Q: What does r2SCAN+U give for silver iron fluoride (AgFeF5) [No. 15]?
A: The mean Bader charge (Ag) is 1.32 e, the mean Bader charge (Fe) is 2.17 e and the mean Bader charge (F) is -0.70 e.

Q: What does r2SCAN+rVV10 give for potassium lanthanum hafnium sulfide (K3La3HfS8) [No. 166]?
A: The mean Bader charge (K) is 0.82 e, the mean Bader charge (La) is 1.92 e, the mean Bader charge (Hf) is 2.28 e and the mean Bader charge (S) is -1.31 e.

Q: What does r2SCAN+rVV10 give for Rb8Ru3O8 [C2/m]?
A: The mean Bader charge (Rb) is 0.81 e, the mean Bader charge (Ru) is 0.80 e and the mean Bader charge (O) is -1.11 e.

Q: What does r²SCAN give for lanthanum magnesium manganese selenide (La2MgMnSe5) [No. 36]?
A: The mean Bader charge (La) is 1.87 e, the mean Bader charge (Mg) is 1.68 e, the mean Bader charge (Mn) is 1.08 e and the mean Bader charge (Se) is -1.30 e.

Q: What does r²SCAN give for Li5AlO4 [Pmmn]?
A: The mean Bader charge (Li) is 0.88 e, the mean Bader charge (Al) is 2.53 e and the mean Bader charge (O) is -1.74 e.

Task: estimate the r²SCAN result for VInSn4 intermetallic [No. 124].
Answer: mean Bader charge (V) 0.58 e, mean Bader charge (In) 0.12 e and mean Bader charge (Sn) -0.18 e

Q: What does r²SCAN give for LiRh2Ga intermetallic [No. 225]?
A: The mean Bader charge (Li) is 0.84 e, the mean Bader charge (Rh) is -0.68 e and the mean Bader charge (Ga) is 0.51 e.

Task: estimate the r2SCAN+rVV10 result for ordered Cs0.5Rb0.5S [No. 62].
Answer: mean Bader charge (Cs) 0.78 e, mean Bader charge (Rb) 0.80 e and mean Bader charge (S) -0.79 e